Calculated properties

When an ultrathin sheet of WSeTe (2L, parallel, top-layer Te over bottom-layer Se) is calculated with HSE06@PBE, the computed band gap is 1.3 eV.
We ran HSE03 on Mg3O2S (P-3m1) and found that its computed band gap is 1.4 eV.
When Li6O2BrCl (P4/mmm) (SL with (m, n) = (1, 1)) is calculated with DFT-PBEsol (remark: doubtful), the mean electron mass is 0.42 electron masses.
When Ga2NAs (P3m1) is calculated with LAK, the density of states within about 0.4 eV of the Fermi level is 0.100 states/eV per atom.
We ran rSCAN on an ultrathin sheet of bismuth telluride Bi2Te3 (bilayer, 180° twist, Te on top of Te) and found that its ionization potential is 5.4 eV.
When CsGeI2Br (Pmmm) is calculated with DFT-PBEsol, the volume is 38 Å³ per atom.
When an ultrathin sheet of platinum oxide PtO2 (untwisted bilayer, O over a subsurface O site of the other layer) is calculated with DFT (LDA), the computed band gap is 1.4 eV.
When LiGaSeS (P2/c) (SL with (m, n) = (2, 2)) is calculated with DFT-HSE06, the computed band gap is 1.8 eV.
When MnNiAs (Pmm2) is calculated with DFT-PBEsol, the energy of formation is -0.2 eV per atom.
When an ultrathin sheet of titanium selenide TiSe2 (2L, parallel, top-layer Se over bottom-layer Ti) is calculated with DFT (LDA), the work function is 5.6 eV.
When the titanium tantalum vanadium carbide TiTa2VC2 (Pm) is calculated with SCAN, the density of states within about 0.4 eV of the Fermi level is 0.430 states/eV per atom.
When CuAuAgIn intermetallic (P4/mmm) (SL with (m, n) = (1, 1)) is calculated with WC, the volume is 17 Å³ per atom.
When the lithium copper mercury antimonide Li2CuHgSb2 (P3m1) (SL with (m, n) = (1, 1)) is calculated with rSCAN, the density of states within about 0.4 eV of the Fermi level is 0.281 states/eV per atom.
We ran DFT (LDA) on WRe3 intermetallic (P-6m2) (remark: doubtful: it includes the strain energy of another functional's geometry) and found that its energy of formation is 0.1 eV per atom.
We ran r²SCAN+D3(BJ) on a sheet of Ti2Te2P (two layers, parallel, Te over P) and found that its work function is 5.0 eV.
We ran DFT-PBE on Be8Cu2MgCd intermetallic (P-4m2) (SL with (m, n) = (2, 2)) and found that its density of states within about 0.4 eV of the Fermi level is 0.192 states/eV per atom.